DFT results

| Formula | Space group | System | Functional | Remark | Result |
|---|---|---|---|---|---|
| InGa2AlO6 | C2/c | interstitial Li | a hydrogen-like model (on r²SCAN's band mass) | a hydrogen-like estimate | defect's donor level, below the conduction-band bottom 0.04 eV; defect's deepest level, from the nearer band edge 0.04 eV |
| PtK2As2 | Cmcm | interstitial hydrogen atom (H_i) | r²SCAN, against HSE06's band edges | - | defect's donor level, below the conduction-band bottom 0.49 eV; defect's deepest level, from the nearer band edge 0.49 eV; defect's acceptor level, above the valence-band top 0.49 eV; formation energy of interstitial H⁺ at the valence-band top 0.72 eV |
| Ag3NSeO3 | R3c | interstitial Cu | a hydrogen-like model (on r²SCAN's band mass) | a hydrogen-like estimate | defect's donor level, below the conduction-band bottom 0.08 eV; defect's deepest level, from the nearer band edge 0.08 eV |
| W(N3)6 | P-3 | interstitial Ni | r²SCAN+rVV10, against HSE06's band edges | - | defect's donor level, below the conduction-band bottom 1.29 eV; defect's deepest level, from the nearer band edge 1.29 eV |